Task: estimate the DFT (LDA) result for ordered ZnS0.2Te0.8 (R3m, #160).
Answer: formation energy -0.32 eV per atom

Task: estimate the DFT-PBEsol result for Pb3CdSn2Te6 (Cmmm).
Answer: formation energy -0.31 eV per atom

Q: What does PBE+U give for EuZnF4 (Cmcm)?
A: The formation energy is -3.32 eV per atom.

Q: What does MACE-MPA-0 (machine-learned potential) give for NiAgCo2 (P4/mmm, #123)?
A: The formation energy is 0.34 eV per atom.

Q: What does MACE-MPA-0 (machine-learned potential) give for Zn3SeTe2 (P3m1, #156)?
A: The formation energy is -0.55 eV per atom.

Q: What does PET-OMat-S (machine-learned potential) give for ordered Hg0.5Zn0.5Te (R3m, #160)?
A: The formation energy is -0.30 eV per atom.

Q: What does rev-vdW-DF2 give for WBiI (P-6m2, #187)?
A: The formation energy is 0.59 eV per atom.

Task: estimate the DFT (LDA) result for ZrVF6 (Fm-3m, #225).
Answer: formation energy -3.53 eV per atom